Calculated properties

crystal, space group, case, theory, remark, m_h* (harmonic average over directions) [m0]
YNbO4, P-4m2, at 12 GPa, r2SCAN meta-GGA, doubtful, 1.230
Al2O6PbSr, #121, on the lattice of SrAl2TiO6, r2SCAN meta-GGA, -, 1.437
Ga8GeO16Sn, #2, -1% biaxial strain in the (010) plane, GGA-PBEsol, doubtful, 3.070
LaYV2O8, I-4m2, -, GGA-PBEsol, doubtful, 1.504